Computed values

Calculations on a (0 0 1)-oriented surface of europium gadolinium telluride EuGd2Te4 (P2/m) with r2SCAN yield a surface energy of 0.4 J/m². Calculations on a (1 0 0)-oriented triclinic nickel metavanadate surface with r2SCAN yield a surface energy of 0.8 J/m². With r2SCAN, we obtain for a (1 0 1)-oriented lead dioxide surface (Pnma) a surface energy of 0.5 J/m². With r2SCAN, we obtain for a (1 1 0)-oriented andalusite-type Al2GeO5 surface a surface energy of 0.8 J/m². With r2SCAN, we obtain for a (1 2 1)-oriented intermetallic DyMnFe surface (Imma) a surface energy of 1.4 J/m². Calculations on the (110) surface of Zn2Sn2As3P (C2) with r2SCAN+rVV10 (remark: may be polar) yield a surface energy of 1.0 J/m². Calculations on a (0 0 1)-oriented surface of barium zinc oxide Ba3ZnO4 (Pnma) with r2SCAN+rVV10 yield a surface energy of 0.8 J/m². With r2SCAN, we obtain for the (113) surface of In2SbAs (P-4m2) a surface energy of 0.6 J/m². With r2SCAN+rVV10, we obtain for a (1 0 -1)-oriented Sc3AsTe2 surface (C2/m) a surface energy of 0.7 J/m². With r2SCAN, we obtain for a (11-20)-oriented surface of lithium zinc indium fluoride LiZnInF6 (P321) a surface energy of 0.6 J/m². Calculations on a (0001)-oriented surface of hafnium zirconium carbide Hf3ZrC2 (R-3m) with r2SCAN yield a surface energy of 1.8 J/m². With r2SCAN, we obtain for a (1 0 3)-oriented surface of hafnium nickel phosphide Hf2Ni3P3 (Pnma) (no spin) (remark: perhaps lowered by a distortion) a surface energy of 1.7 J/m². Calculations on the (10-1) surface of Sc4ZrO (C2/c) with r2SCAN yield a surface energy of 1.5 J/m². With r2SCAN+rVV10, we obtain for a (1 1 0)-oriented surface of silver magnesium indium telluride AgMg2InTe4 (I-42m) a surface energy of 0.4 J/m². With r2SCAN, we obtain for a (1 1 0)-oriented pyrochlore yttrium dititanate surface (Fd-3m) a surface energy of 1.3 J/m². Calculations on the (321) surface of Ti6TlBi (Pm-3) with r2SCAN yield a surface energy of 1.6 J/m². With r2SCAN, we obtain for a (10-11)-oriented intermetallic Ta6Zn7 surface (R-3m) a surface energy of 2.4 J/m². Calculations on a (1 1 2)-oriented Ga2MgSiN4 surface (I-42m) with r2SCAN+rVV10 (remark: may be polar) yield a surface energy of 3.0 J/m². Calculations on a (01-12)-oriented surface of eskolaite (chromia) with r2SCAN+U yield a surface energy of 1.6 J/m². Calculations on the (211) surface of Ga4GeSb2Se (I-42m) with r2SCAN+rVV10 yield a surface energy of 0.8 J/m². Calculations on a (2 1 1)-oriented D03 GaFe3 surface with r2SCAN yield a surface energy of 2.0 J/m². Calculations on a (0 1 0)-oriented surface of barium niobium oxide Ba2Nb2O7 (P-1) with r2SCAN yield a surface energy of 0.4 J/m². With r2SCAN, we obtain for a (1 0 1)-oriented intermetallic Cu6AgGa6 surface (Immm) a surface energy of 0.9 J/m². Calculations on a (0 0 1)-oriented surface of cesium silver telluride CsAg3Te2 (C2/m) with r2SCAN+rVV10 yield a surface energy of 0.3 J/m². With r2SCAN, we obtain for a (1 1 0)-oriented intermetallic Nb3Au2 surface (I4/mmm) a surface energy of 1.8 J/m². Calculations on the (010) surface of Y4AuTe3 (Cmmm) with r2SCAN+rVV10 yield a surface energy of 0.8 J/m². Calculations on the (01-15) surface of HfZr2Co9 (R-3m) with r2SCAN yield a surface energy of 2.4 J/m². Calculations on a (1 0 -2)-oriented intermetallic Ag5Au4Sn surface (P-1) with r2SCAN yield a surface energy of 0.8 J/m². Calculations on a (1 0 -2)-oriented surface of copper niobium telluride CuNb2Te4 (Pm) with r2SCAN+rVV10 yield a surface energy of 0.5 J/m². With r2SCAN, we obtain for a (1 0 1)-oriented anti-ThCr2Si2-type BiEr2O2 surface a surface energy of 0.9 J/m². Calculations on the (301) surface of Pt8Zn (I4/mmm) with r2SCAN yield a surface energy of 1.7 J/m². Calculations on a (10-14)-oriented surface of calcium niobium oxide Ca4Nb2O9 (P-3c1) with r2SCAN yield a surface energy of 1.0 J/m².